Simulation summary

With evGW0@r2SCAN, we obtain for AlBP2 [Pmn21, No. 31] (+2.4% uniaxial strain along [001], other dimensions held) a calculated electronic band gap of 1.46 eV.

Calculations on Be2CdZn2S5 [R3m, No. 160] (at 4 GPa) with mBEEF (remark: doubtful: the cell isn't fully relaxed) yield a calculated electronic band gap of 3.01 eV.